formula & space group & system & theory & remark & result \\
\hline
pseudomorphically strained Al thin film on an adsorbate-free ZrN(100) substrate & - & - & RPBE & the same calculation in r2SCAN+rVV10 missed its lab check on wetting & energy change per atom on transferring metal from its unstrained bulk to monolayer 1 (negative when it wets) 0.19 eV; energy change per atom on transferring metal from its unstrained bulk to monolayer 2 0.17 eV; energy change per atom on transferring metal from its unstrained bulk to monolayer 3 0.20 eV; difference in surface energy between the 1 ML-covered and clean substrate, film atoms referenced to the bulk metal 0.29 J/m^2; E$_b$(1 ML) = (E$_{slab}$ + N E$_{atom}$ − E$_{ML}$/slab)/N 2.97 eV \\
4H-SiC & P63mc & interstitial H next to interstitial N, 4H polytype, charge +1, spin 1/2, about Cs symmetry, nucleus: C with 1 H at 1.09 Å, 1 N at 1.35 Å and 2 Si at 1.87 Å, 1.35 Å from the atom with the most spin & DD-PBE0 on HSE06 geometries & - & ¹³C isotropic hyperfine parameter a$_{iso}$ -9.37 MHz; anisotropic ¹³C HFC A$_{aniso}$ (A∥ = A$_{iso}$ + 2A_aniso) 20.2 MHz; atomic spin population (Voronoi partitioning) 0.152 electrons \\